{"compound": "Cl6InKZr", "space_group": "P-31c, #163", "method": "r2SCAN+rVV10", "unsigned quadrupole coupling constant (QCC) of In [MHz]": 39.0, "highest zero-field quadrupole resonance frequency of the In nuclei [MHz]": 6.50, "EFG Vzz (Zr) [×10²¹ V/m²]": 0.57, "(Vxx − Vyy)/Vzz at the Zr site": 0.00, "unsigned quadrupole coupling constant (QCC) of Zr [MHz]": 2.42, "highest zero-field quadrupole resonance frequency of the Zr nuclei [MHz]": 0.727}